Simulation summary

AuCuIn2Bi4 (space group P3m1) (-0.5% biaxial strain in the (0001) plane) was studied in DFT (r2SCAN), where its volume equals 27.4 Å^3/atom.
MnAg₃ (space group #129) was studied in DFT (r2SCAN), where its volume equals 16.8 Å^3/atom.